DFT results

PBE gives PtPb2 in I4/mcm a density of states within about 0.2 eV of the Fermi energy of 0.536 states/eV per atom.
PBE gives In6As2PSb3 in P31m an average volume per atom of 32 A^3/atom.
LAK predicts that ordered ZnSe0.5Te0.5 in P3m1 has a directional harmonic mean hole mass ⟨1/m_h*⟩⁻¹ of 0.294 mₑ.
PBE gives Sc5Ni2In4 in Pbam a unit-cell edge length a of 7.586 Å, a unit-cell edge length b of 17.21 Å and a unit cell dimension c of 3.382 Å.